DFT results

At the r2SCAN+rVV10 level, Cd substituting for Cu (CdCu) in stannite-type SnHgCu₂Te₄ (1/8 substitution) shows a ΔE_sub of -0.16 eV.
According to HSE06, a (100)-oriented ZnCd₂SeTe₂ surface (space group #36) (t_film = 6.6 Å) has a computed Eg (direct) of 2.507 eV.
According to r2SCAN+rVV10, the (11-20) surface of ScZn2 (space group P6/mmm) (6.4 Å film) has an average DOS within approximately ±0.2 eV of the Fermi level of 1.051 states/eV per atom.
At the PBEsol level, a (110)-oriented slab of Al₅Cu (roughly 9 Å in thickness, a {111} face of the cubic parent, outermost aluminum substituted with indium) shows a vacuum work function of 4.03 eV.
At the HSE12 level, CdCo₂Si (space group #65) shows a computed VBM–CBM gap of 0.00 eV.
At the TM level, a neutral Sc monovacancy (VSc) in Zn₄RhSc (space group #216) (vs. pure elements, 24 atoms/cell) (remark: doubtful: it includes the strain energy of another functional's geometry) shows a defect formation energy of 4.60 eV.
According to MS-B86bl, N substituting for B in Mg2TiIr5B2 (space group P4/mbm) (1 in 8) has an average DOS within approximately ±0.4 eV of the Fermi level of 0.210 states/eV per atom.
According to HSE06, As substituting for N (site 3 of 5) in InGa5N5Sb (space group P3m1) (1 in 15) has an average DOS within approximately ±0.4 eV of the Fermi level of 0.101 states/eV per atom.
At the HISS+SOC level, a (001)-oriented wolframite-type gallium niobate surface (t_film = 4.9 Å) (remark: doubtful: it includes the strain energy of another functional's geometry) shows an E_surf of 1.23 J m⁻².
At the evGW0@PBEsol level, Sb substituting for Bi in CaBi2O4 (space group C2/m) (1 in 8) shows a computed largest spacing between adjacent energy levels near the Fermi level of 2.888 eV and a computed E_LUMO − E_HOMO of 2.888 eV.
At the HSE06 level, a neutral In-on-Au antisite (InAu) in In₄Au₃ (space group #220) (calculated in a cell of 28 atoms) shows an average DOS within approximately ±0.4 eV of the Fermi level of 0.299 states/eV per atom.
According to AM05, a neutral Sc-on-Zn antisite in ScCuZnAl (space group F-43m) (32-atom cell, from the pure elements) (remark: doubtful: it includes the strain energy of another functional's geometry) has a defect formation energy of 1.37 eV.
According to r2SCAN+SOC, Zr₃Se₂ (space group #139) has an average DOS within approximately ±0.2 eV of the Fermi level of 0.304 states/eV per atom.
According to SCAN+rVV10, a (100)-oriented CdPb₂S₃ surface (space group #44) (t_film = 6.3 Å) (remark: doubtful: it includes the strain energy of another functional's geometry) has an E_surf of 0.75 J m⁻².
According to sX-LDA, a sheet of Mg2Al2S3Te2 (space group P-3m1) (2 layers) has a computed VBM–CBM gap of 2.67 eV.
At the PBEsol level, barium pyrovanadate (space group #12) shows a V/N of 18.1 Å³/atom.
According to HSE06, the (110) surface of BiAsSe (space group Pnma) (5.2 Å film) has a computed Eg (direct) of 1.600 eV.
At the HSE06 level, Ga₂AlCu₂NiZrSc₂ (space group #38) shows a V/N of 16.2 Å³/atom.
At the MACE-MPA-0 (machine-learned potential) level, a neutral O monovacancy (VO) (site 2 of 4) in Q-phase sodium niobate (vs. pure elements, 40 atoms/cell) (remark: doubtful: a label or description may not fit the structure that was computed) shows a defect formation energy of 4.29 eV.
At the N12 level, a neutral Te-on-S antisite (TeS) (site 5 of 5) in ordered MoS₁.₂₅Te₀.₇₅ (space group #6) (vs. pure elements, 24 atoms/cell) (remark: doubtful: it includes the strain energy of another functional's geometry) shows a defect formation energy of 0.59 eV.
According to optB88-vdW, AlGa₂Ir₃ (space group #123) has an average DOS within approximately ±0.2 eV of the Fermi level of 0.376 states/eV per atom.
At the LDA (VWN) level, FeNi₃ (space group #194) shows an average DOS within approximately ±0.2 eV of the Fermi level of 0.829 states/eV per atom, a degree of spin polarisation around EF of -58.58 % and a highest spin magnetic moment among all atomic sites of 2.749 Bohr magnetons. In experiments on FeNi3 (Pm-3m), the ordered moment is 3 μB (for Fe, ordered alloy, approximate value, neutron scattering).
According to PBEsol, Mg2Pd3Zn (space group P4/mmm) has a bulk modulus B of 122 GPa.
According to optPBE-vdW, the (100) surface of BaAg2Ge2 (space group I4/mmm) (4.6 Å film) (remark: doubtful: it includes the strain energy of another functional's geometry) has an E_surf of 0.81 J m⁻².
At the HSE06 level, Sc₂Te (space group #139) shows an average DOS within approximately ±0.4 eV of the Fermi level of 0.703 states/eV per atom.
According to PBEsol, Ni substituting for Cu (NiCu) in chalcopyrite copper indium diselenide (space group #122) (10% Ni doping) (remark: doubtful) has a net spin magnetisation per cell of 0.999 Bohr magnetons.
At the HSE06 level, a (100)-oriented ZnPd₆Si surface (space group #139) (t_film = 8.1 Å) shows a computed VBM–CBM gap of 0.00 eV.
At the rev-vdW-DF2 level, a (112̄0)-oriented yttrium fluoroselenide surface (space group #194) (t_film = 9.9 Å) shows an ionization potential of 6.71 eV.
At the SevenNet-0 (machine-learned potential) level, Ir₁₀Ta₅Hf (space group #10) shows a V/N of 15.9 Å³/atom.
At the r2SCAN level, a (112̄0)-oriented ZnCo₃ surface (space group #187) (t_film = 6.3 Å) shows an average DOS within approximately ±0.2 eV of the Fermi level of 0.652 states/eV per atom, a degree of spin polarisation around EF of -45.39 % and a highest spin magnetic moment among all atomic sites of 2.110 Bohr magnetons.
According to r2SCAN, a (101̄0)-oriented Al₃CuMg₃Ge₂ surface (space group #189) (t_film = 11.6 Å) has a mean nearest-neighbor separation of 2.606 Å, a slab thickness between the outermost nuclei of 10.12 Å and a minimum distance between any two atoms of 2.550 Å.
According to r2SCAN+rVV10, a (100)-oriented AlPt₂Mg surface (space group #139) (t_film = 8.2 Å) has a vacuum work function of 4.58 eV.